First-principles data

| compound | space group | system | functional | remark | result |
|---|---|---|---|---|---|
| hydroxyl-covered hexagonal La2O3(0001) bearing 10.0 OH groups per square nanometer | - | surface O atom (bonded to 3 La, and to W of the adsorbate; 0.7 Å below the adsorbate-free surface's top heavy atom) beside the adsorbed product of the step O-H* + WF6 → O-WF5* + HF, adsorbed at an areal density of 0.83/nm² | PBEsol ΔSCF on r2SCAN+rVV10 geometries | its lab check passed, but had no case like this; one of several forms of this termination; the surface is metastable, as it has a lower form; the substrate's O line converged slowly; the product may have lower forms; a little less sure, as it converged slowly | ΔEB(O 1s) relative to the substrate line 1.72 eV |
| the reaction Al(CH3)2Cl* → Al(CH3)Cl* + CH3* on Al/Ni-terminated NiAl(110) precovered with 7.5 CH3 per nm² | - | 0.94 nm² cell | r2SCAN+rVV10//rev-vdW-DF2 | the same calculation in rev-vdW-DF2 missed its lab check on clean surfaces' barriers; the layer has a lower arrangement that the search missed; the barrier may be far too high, as the path may not begin at the reactant's lowest pose; the saddle has no imaginary mode on a rigid slab; the layer rearranges into a higher form than its reference, and a lower one may exist | Ea,app (from the gas-phase reactant) 0.44 eV |
| amorphous Ga-Zn oxide (Ga:Zn = 1:1) | - | O atom (neighbours Ga at 1.93 Å (which has 4 O), Zn at 1.94 Å (4 O), Ga at 2.00 Å (3 O), Zn at 2.07 Å (4 O); 1.7 Å from the defect) at an O vacancy (charge 0; the missing O was bonded to 2 Ga and 1 Zn; nearest metals Ga at 1.4 Å, Zn at 1.8 Å, Ga at 2.0 Å, Zn at 3.1 Å and Zn at 3.2 Å) | r2SCAN meta-GGA | such values missed their lab check; a learned potential made the glass | ¹⁷O quadrupolar coupling constant C_Q -1.46 MHz; EFG tensor asymmetry 0.66 |
| BN | F-43m, No. 216 | native boron interstitial (B_i), net spin moment: 0 μB for charge +1, 1 μB for charge 0, metastable defect configuration for charge +1 | HISS | such values missed their lab check | reorganization energy in charge state +1, from the optimized geometry of charge state 0 1.33 eV; reorganization energy in charge state 0, from the optimized geometry of charge state +1 2.56 eV |
| gas-phase formation of RhClI2 and HCl from RhCl2I and HI by protonolysis | - | - | ωB97X-D3(BJ) | a ground state's spin is unsure | newly formed Rh–I bond distance in product 1 2.45 Å; BO_Mayer(Rh–I) of the new bond in product 1 1.21; q_Rh (Hirshfeld, product 1) 0.32 e |
| layered hexagonal AlN co-doped with 8.33 cat% Zn and 8.33 cat% Zr, held flat | - | εxx = εyy = 0% referred to the wurtzite phase's (0001) plane, one SQS realization, Al40Zn4Zr4N48 | r2SCAN+rVV10 | - | cell volume normalized per cation site 19.71 Å3; lattice parameter ratio c/a 1.436; average in-plane normal stress, (σ1 + σ2)/2, tension positive -27.8 GPa |
| gas-phase formation of Pt(CH3O)F5 and HF from PtF6 and CH3OH by protonolysis | - | - | transition-state theory with Eckart tunneling on PBE0-D3(BJ)//ωB97X-D3(BJ) | the same calculation in ωB97M-V missed its lab check on rates; in ωB97M-V at 300 °C it's limited by collisions, so only an upper bound; overstated, as the saddle lies below the reactants; strong spin-orbit coupling is left out | log10 k_HPL at 100 °C (k in cm³/molecule/s) -9.5; log10 k_HPL at 200 °C (k in cm³/molecule/s) -9.6; log10 k_HPL at 300 °C (k in cm³/molecule/s) -9.9; log10 k_HPL at 400 °C (k in cm³/molecule/s) -10.1 |
| Si2N2O | Cmc21, No. 36 | phosphorus incorporated on the silicon sublattice (PSi), net magnetization 0 μB (q = -1), 1 μB (q = -2) | HSE06 hybrid DFT | it has rearranged away from the named sites; one charge is never the lowest (negative U) | ΔQ in the one-dimensional configuration coordinate diagram (-1/-2) 4.58 amu^½ Å; ΔR_max between charge states -1 and -2 0.58 Å |